Computed values

r2SCAN+rVV10 gives a shorted capacitor of polar (Pca21) Hf0.5Zr0.5O2 (001) between Mo(110) electrodes (8 cation planes thick, ordered alloy, bcc Mo strained to fit the film, abrupt single-domain model, polarization counted from cubic fluorite, with Sr in place of all the outermost cations and 1 O removed for each outermost cation at its top interface, polarized away from the top interface, planes counted from the interface that the polarization points away from) (remark: not checked against measurements) a g(E$_F$) for cation layer 1 of 0.038 per eV per cation, a g(E$_F$) for cation layer 2 of 0.0017 per eV per cation, a g(E$_F$) for cation layer 3 of 0.00011 per eV per cation, a g(E$_F$) for cation layer 4 of 1.2e-05 per eV per cation, a g(E$_F$) for cation layer 5 of 5e-05 per eV per cation and a g(E$_F$) for cation layer 6 of 0.00067 per eV per cation.